Computed values

Crystal; System; Theory; Remark; Core-level O 1s binding-energy shift (relative to its element's mean in the defect-free film) [eV]
low-density non-crystalline InGaZnO4 (mass density 5.24 g/cm³); "O atom (neighbours Ga at 1.87 Å (which has 4 O), Zn at 2.04 Å (4 O), In at 2.25 Å (6 O), In at 2.25 Å (5 O); 3.89 Å from the defect) at an O vacancy holding one H (charge -1; as H on metal; the missing O was bonded to 2 In and 2 Zn; nearest metals Zn at 2.1 Å, In at 2.2 Å, In at 2.3 Å, Zn at 2.3 Å and Ga at 3.4 Å)"; LAK ΔSCF on r²SCAN geometries; "not checked against measurements; a learned potential made the glass; it may ionize in a larger cell; metals trap two of the electrons, and in HSE06 such forms are almost never as stable as charge +1; without the cell's charged background, about 0.2 eV higher per unit of positive charge"; -0.13